First-principles data

formula & system & functional & remark & orders of magnitude by which uptake on Ru(0001) is faster than on SiOCH at 150 °C & orders of magnitude by which uptake on Ru(0001) is faster than on SiOCH at 250 °C & orders of magnitude by which uptake on Ru(0001) is faster than on SiOCH at 350 °C \\
\hline
bare Ru(0001) against SiOCH (modelled by methylated amorphous SiO2 with 2.8 Si-CH3 and 1.4 OH per nm²) & initial uptake of (2,4-dimethylpentadienyl)(ethylcyclopentadienyl)ruthenium after the inhibitor acetic acid (100 Pa; a full layer wherever it stays), p_precursor = 10 Pa & transition-state theory on r2SCAN+rVV10 (no better than guessing on published processes) & this method missed its lab check on sticking probabilities; first steps on ideal surfaces, not a film's selectivity; one patch of a glass that a learned potential made; the slab may have a lower form; this approach missed its lab check on selectivity; uptake on Ru(0001) is rough; uptake on SiOCH may be too low & -20.7 & -17.9 & -15.7 \\